Calculations on the elementary step Mo(C₆H₆)* → Mo* + C₆H₆* over the (321) facet of molybdenum with oxygen preadsorbed at 16.2 atoms nm⁻² (1.11 nm² of surface per periodic cell) with harmonic transition-state theory on RPBE//rev-vdW-DF2 (remark: an adsorbed state may be short-lived; the surface itself rearranges; the layer rearranges into a higher form than its reference, and a lower one may exist; a lower path may have been missed; only an estimate, as no saddle converged) yield a log10 of the forward rate constant in s⁻¹ (200 °C) of -5.3, a log10 of the forward rate constant in s⁻¹ (300 °C) of -1.9 and a log10 of the forward rate constant in s⁻¹ (400 °C) of 0.6.